First-principles data

OSc₃Zn (Pm3̄m, cubic) (spin-orbit: if heavy) was studied in isotropic Eliashberg theory in r2SCAN, where its T_c from the isotropic Eliashberg equations using r2SCAN with any SOC correction applied equals 0.0 K.

B₃CoV (Cmcm, orthorhombic) (spin-orbit: if heavy) was studied in isotropic Eliashberg theory in r2SCAN, where its T_c from the isotropic Eliashberg equations using r2SCAN with any SOC correction applied equals 0.0 K.